According to r2SCAN+rVV10 with HSE06 band edges, substitutional N on the O site in ruthenium tetracarbonyl (Ibam, #72) (Wyckoff position 8j (0.09, 0.4, 0)) (remark: further charges may be stable) has a N_unpaired (q = 0) of 1 and a N_unpaired (q = -1) of 0.00.
As measured, InSb (phase not stated) has an electron affinity of 4.59 eV (77 K). According to r2SCAN+rVV10, a (10-10)-oriented wurtzite indium antimonide surface (InSb-terminated, with InSb beneath, from the bulk band edges) has an electron affinity (EA) of 4.53 eV.
According to r2SCAN+rVV10, a (0 1 0)-oriented rubidium trisulfide surface (Cmc2_1, #36) (Rb-terminated, with Rb and 2 S beneath) has a surface energy per unit area of 0.37 J/m^2.
Measurements on ZnS (cubic, F-43m) find an electron affinity of 3.9 eV (298 K). According to HSE, a (10-10)-oriented 6H-zinc sulphide surface (ZnS-terminated, with ZnS beneath, from the bulk band edges) has an electron affinity (EA) of 3.67 eV.
According to r2SCAN+U, the (1 1 0) face of Sr3CoRuO6 (strontium cobalt ruthenium oxide) (C2/c, #15) (Sr-terminated, with O and O beneath, from the bulk band edges) has an ionization potential of 2.75 eV.
At the r²SCAN level, the (10-10) surface of Gd3ZnAlS7 (P63) (ending in half a plane of Zn over S) shows an atom-projected moment m of the Gd atoms closest to the surface of 6.96 Bohr magnetons.
According to r2SCAN with HSE06 band edges, Al on Zr's site in K2ZrGe2O7 (C2/c) has a zero-phonon line (ZPL) for electron capture at q = 0 of 3.84 eV, a reorganization energy for electron capture by the q = 0 defect of 1.44 eV, an average phonon energy for electron capture in charge state 0 of 57 meV, a lower limit of the Huang-Rhys parameter for electron capture at q = 0 of 25.4, a classical electron capture barrier ΔEb (initial charge 0) of 1.00 eV and a vertical emission energy for radiative electron capture by the 0 state of 2.40 eV.
At the r2SCAN+rVV10 level, ThP2O6F2 (P-3m1, #164) shows an exfoliation energy normalised by in-plane area of 18.6 meV/Å², an energy cost per atom of exfoliating a layer of 51 meV/atom, a depth of the monolayer valence band maximum below the vacuum level of 8.30 eV and a monolayer electron affinity χ of 2.41 eV.
According to r2SCAN with HSE06 band edges, substitutional Be on the Si site in 4H-silicon carbide (Wyckoff site 2b, x = 1/3, y = 2/3, z = 0.25) (remark: further charges may be stable) has a N_unpaired (q = -1) of 1 and a N_unpaired (q = -2) of 0.00.
At the r²SCAN level, a (0 1 0)-oriented o-MgB12C2 surface (Mg-terminated, with BC beneath and, on the other side, BC-terminated, with B beneath) shows a surface energy averaged over both terminations of 2.69 J/m^2 and a tensile surface stress averaged over both faces and all in-plane directions of -1.1 N/m.
At the r2SCAN with HSE06 band edges level, substitutional F on the S site in calcium thiocyanate (C2/c, #15) (host decomposition products as atomic reservoirs) (remark: further charges may be stable) shows a formation energy for EF in the middle of the band gap of 1.67 eV.
According to r2SCAN with HSE06 band edges, substitutional Li on the Cd site in Cd3O2S (Cc, #9) (Wyck. 4a, frac. coords. 0.06 0.4 0.04) has a N_unpaired (q = 0) of 1 and a N_unpaired (q = -1) of 0.00.
According to r2SCAN with HSE06 band edges, Tb on Ca's site in CaSc2S4 (Pnma) (in the growth that favours it most) has a ΔEf(q = +1) with the Fermi energy at the VBM of -1.85 eV and a ΔEf(q = 0) with the Fermi energy at the VBM of 0.39 eV.
At the HSE level, the (011) surface of Gd2Cu(SO4)2(TeO3)2 (P-1) (ending in half a plane of O over O, half a plane of S, O, half a plane of O and Gd, from the bulk band edges) shows an electron affinity (EA) of 5.78 eV.
According to r2SCAN with HSE06 band edges, V on Mg's site in SrMg3TiN4 (I41/a) (site 16f at 0.02 0.41 0.06) has a N_unpaired (q = +3) of 0.00, a N_unpaired (q = +2) of 1, a N_unpaired (q = +1) of 2, a N_unpaired (q = 0) of 3 and a N_unpaired (q = -1) of 4.
At the r2SCAN with HSE06 band edges level, substitutional Fe on the As site in Cu6As4S9 (P1, #1) (Wyck. 1a, frac. coords. 0.87 0.29 0.37) (remark: further charges may be stable) shows an emission linewidth at 300 K for hole capture by the -2 charge state of 0.24 eV.